r²SCAN+rVV10 run on FrZnBi (#187) finished: Fr-site Vzz = -23.0 ×10²¹ V/m², (Vxx − Vyy)/Vzz at the Fr site = 0.00, Zn-site Vzz = 9.79 ×10²¹ V/m², (Vxx − Vyy)/Vzz at the Zn site = 0.00, absolute value of the nuclear quadrupole coupling constant of zinc = 28.9 MHz, frequency of the uppermost Zn NQR line = 8.67 MHz
r²SCAN run on SrIr2In2 (#11) finished: Sr-site Vzz = 2.50 ×10²¹ V/m², (Vxx − Vyy)/Vzz at the Sr site = 0.52, absolute value of the nuclear quadrupole coupling constant of strontium = 18.5 MHz, frequency of the uppermost Sr NQR line = 3.01 MHz
r²SCAN run on Rb3CaF6 (P-1) finished: Ca-site Vzz = 4.77 ×10²¹ V/m², (Vxx − Vyy)/Vzz at the Ca site = 0.59, absolute value of the nuclear quadrupole coupling constant of calcium = 4.71 MHz, frequency of the uppermost Ca NQR line = 0.972 MHz
r²SCAN run on K3Mg2CdH9 (#164) finished: Mg-site Vzz = 0.031 ×10²¹ V/m², (Vxx − Vyy)/Vzz at the Mg site = 0.00, absolute value of the nuclear quadrupole coupling constant of magnesium = 0.151 MHz, frequency of the uppermost Mg NQR line = 0.045 MHz, Cd-site Vzz = -0.37 ×10²¹ V/m², (Vxx − Vyy)/Vzz at the Cd site = 0.00